First-principles data

We ran r2SCAN with semicore states on a Zn atom (bonded to 4 O at 1.97 to 2.00 Å) in amorphous gallium-zinc oxide (1:2 Ga:Zn) (quenched structure 6, no defects) (remark: such values missed their lab check; a learned potential made the glass) and found that its nuclear quadrupole coupling constant C_Q of ⁶⁷Zn is -14.2 MHz.
When a Zn atom (bonded to 4 O; 3.77 Å from the defect) at interstitial H (charge -1; as H on metal; nearest metals Zn at 1.6 Å, Zn at 1.8 Å, Zn at 3.0 Å, Zn at 3.0 Å and Zn at 3.2 Å) in amorphous gallium-zinc oxide (1:5 Ga:Zn) is calculated with DFT (r2SCAN) (remark: such values missed their lab check; a learned potential made the glass; usually not the lowest form at this charge), the nuclear quadrupole coupling constant C_Q of ⁶⁷Zn is -16.5 MHz and the electric field gradient asymmetry parameter is 0.31.
When a Zn atom (bonded to 4 O at 1.98 to 2.09 Å) in amorphous InGaZnO_x (In/Ga/Zn molar ratio 2/1/3) (quenched structure 7, no defects) is calculated with r2SCAN with semicore states (remark: such values missed their lab check; a learned potential made the glass), the nuclear quadrupole coupling constant C_Q of ⁶⁷Zn is -19.4 MHz.
We ran HSE06 on r2SCAN geometries on a Zn atom (bonded to 4 O; 3.31 Å from the defect) at an O vacancy with one H 2.9 Å away (charge -1; as H on metal; the missing O was bonded to 1 In and 3 Zn; the metals nearest to the vacant site are Zn at 1.5 Å, Zn at 1.6 Å, Zn at 1.9 Å, In at 2.7 Å and In at 2.9 Å) in amorphous indium-zinc oxide (1:2 In:Zn) (remark: such values missed their lab check; a learned potential made the glass; metals trap two of the electrons, and in HSE06 such forms are almost never as stable as charge +1) and found that its nuclear quadrupole coupling constant C_Q of ⁶⁷Zn is 22.3 MHz.